Simulation summary

InAs (F-43m), under uniaxial compression along [100], all other stress components relaxed
functional: r²SCAN
compressive load per unit instantaneous area at 24% axial shortening: 5.72 GPa
compressive load per unit instantaneous area at 26% axial shortening: 5.75 GPa
compressive load per unit instantaneous area at 28% axial shortening: 5.72 GPa
compressive load per unit instantaneous area at 30% axial shortening: 5.67 GPa

amorphous Ga2O3 network, reaction Ga-O + HF → Ga-F + H-O of one molecule with one Ga-O bond, scissile bond of 1.78 Å chosen to give a low-energy product, attacked Ga center 4-fold coordinated by O, departing O 2-fold by Ga with a bond angle of 140°
functional: r2SCAN+rVV10
remark: a learned potential made the glass; other bonds change too; the molecule falls apart with no barrier; the attacked bond doesn't fully break
reaction-energy zero-point correction ΔZPE (free gas and pristine glass as reference): 0.12 eV

monoclinic HfO2, Si–Zr defect pair (SiHf–ZrHf), charge +1, spin 1/2, about C1 symmetry, nucleus: O with 3 Hf at 2.07 to 2.18 Å and 1 O at 2.18 Å, with the most spin
functional: r2SCAN on HSE06 geometries
¹⁷O quadrupole coupling constant: -6.81 MHz
Voronoi spin population of the atom: 0.478 electrons

addition WOCl4(g) + H2S(g) → W(OH)(SH)Cl4(g)
functional: ωB97M-V//ωB97X-D3(BJ)
remark: not checked against measurements
ΔH‡ (298 K, singlet path, vs. separated reactants): 115.5 kJ/mol

bare TiO2(110) in the rutile structure, ordered monolayer of the thiol C11H24OS (R-SH → RS* + H*, R = 11-hydroxyundecyl, H* on a surface anion)
functional: rev-vdW-DF2
remark: this kind of calculation missed its lab check; sensitive to the slab's thickness; at one density or more, not every molecule is bonded to the surface; at one density or more, protons moved, so the layer isn't quite the equation's product
packing density with the lowest energy per molecule among 2.61, 3.49 and 5.23: 3.49 molecules/nm²

reactant-complex minimum on the gas-phase potential energy surface for the addition MoO2Cl2 + HCOOH → MoO(HCOO)(OH)Cl2, 2S+1 = 1
functional: ωB97X-D3(BJ)
ΔS(298 K, 1 bar) relative to separated reactants: -164.5 J/(mol K)
q_Hirshfeld (first reactant fragment): -0.09 e

aq. reaction producing GeH(ONH2)(SiH3)2 + H2 from NH2OH + GeH2(SiH3)2, purely implicit solvation in pure water, undissociated molecules at 1 M
functional: r2SCAN-D4/SMD//B3LYP-D4
remark: checked against only a few measurements
ΔG at 25 °C: 10.3 kJ/mol

RuTi (Pm-3m), Ca dopant on a Ru site (CaRu)
functional: r²SCAN
net Bader charge of calcium: 1.03 e
Ca site moment, m(Ca): 0 μ_B
V_rel: 10.9 Å3
shortest Ca-Ti interatomic distance: 2.76 Å
shortest Ca-Ru interatomic distance: 3.08 Å

amorphous In-Ga-Zn oxide (In:Ga:Zn = 2:3:1), O atom (bonded to 1 In and 2 Ga; 3.08 Å from the defect) at an O vacancy holding one H (charge -1; as H on metal; the missing O was bonded to 1 In, 2 Ga and 1 Zn; nearest metals Ga at 1.6 Å, Ga at 1.8 Å, Zn at 2.5 Å, In at 2.8 Å and Ga at 3.3 Å)
functional: LAK on r2SCAN geometries
remark: such values missed their lab check; a learned potential made the glass; metals trap two of the electrons, and in HSE06 such forms are almost never as stable as charge +1
¹⁷O NMR quadrupolar coupling parameter C_Q: 5.09 MHz

amorphous SiO2 surface with 4.1 OH groups per nm², band of the symmetric Si-Cl stretch of Cl bonded to Si (one mode per cell) at the reacting site before the step O-H* + O-SiCl3* → (O)2SiCl2* + HCl (earlier: SiCl4 binds at O-H and loses Cl as HCl), slab model with a cell area of 1.5 nm²
functional: GGA-PBEsol
remark: such values missed their lab check in r2SCAN+rVV10; one small patch, and a learned potential made the glass; less sure, as it couples to atoms that were held
vibrational frequency in the harmonic approximation: 448 1/cm

gaseous BMe2(NC4H8), name: dimethyl(pyrrolidino)borane
functional: G0W0@ωB97X-D3(BJ)//ωB97X-D3(BJ)
binding energy of occupied level 13, counted from the highest, with levels of like energy grouped: 17.3 eV
binding energy of occupied level 14, counted from the highest, with levels of like energy grouped: 19.5 eV
binding energy of occupied level 15, counted from the highest, with levels of like energy grouped: 19.6 eV

unmodified AlN (10-10) surface, ordered monolayer of the phosphonic acid C7H9O3P (R-PO(OH)2 → RPO3H* + H*, R = benzyl, H* on a surface anion), 4.32 molecules/nm², 2 per cell
functional: rev-vdW-DF2
remark: protons moved, so the layer isn't quite the equation's product; the molecules pull a cation off the surface, and may etch it
number of adsorbate–surface bonds averaged over the molecules: 2.5 per molecule
average distance from the adsorbate's O to the surface Al atoms it is bonded to: 1.77 Å